First-principles data

Within r²SCAN, interstitial He in TiC [Fm-3m] (another low site, He takes a site of C and pushes that atom out, He next to 6 Ti and 4 C, host C displaced off the lattice sites, 0.43 Å from the nearest ideal C site) is found to have an energy quantum of the softest of the three localised helium vibrations with the host held fixed of 42 meV, an intermediate ħω of the three localized He modes in a rigid host lattice of 42 meV and an energy of the highest of the three local vibrational modes of He in a frozen host lattice of 60 meV. Interstitial He in IrAl [Pm-3m] (most stable site, He next to 1 Al) was studied in r²SCAN (remark: the real crystal is probably full of vacancies, unlike this ideal one), where its energy quantum of the softest of the three localised helium vibrations with the host held fixed equals 60 meV, its intermediate ħω of the three localized He modes in a rigid host lattice equals 60 meV and its energy of the highest of the three local vibrational modes of He in a frozen host lattice equals 159 meV. Interstitial He (He_i) diffusion in Pd2Si (palladium silicide) [P-62m, hexagonal] (at the highest-energy saddle point for 3D diffusion, He coordinated by 4 Pd and 1 Si) was studied in r²SCAN, where its vibrational quantum of He for the lower of two modes orthogonal to the reaction coordinate (rigid host) equals 67 meV and its higher He vibrational frequency ħω normal to the jump path in a rigid host lattice equals 81 meV.